Task: estimate the r²SCAN+rVV10 result for TiB(101) covered by Mg(10-11), coincidence cell 4.
Answer: interface separation energy 2.61 J/m², shortest distance across the interface 2.39 Å and contact potential difference -0.187 eV

Task: estimate the r²SCAN+rVV10 result for P213 CoSi(100) on Pnna GeAsSe(001) (remark: this method failed a lab check: work of separation).
Answer: interface separation energy 0.769 J/m²

Task: estimate the r²SCAN+rVV10 result for AlB2(10-11) covered by In(101), coincidence cell 4.
Answer: interface separation energy 1.13 J/m², shortest distance across the interface 2.47 Å and contact potential difference -0.550 eV

Task: estimate the r²SCAN+rVV10 result for Fm-3m ZrN(100) on I4/mmm MoSi2(110), fit 3.
Answer: interface separation energy 2.23 J/m², shortest distance across the interface 2.71 Å and contact potential difference -2.01 eV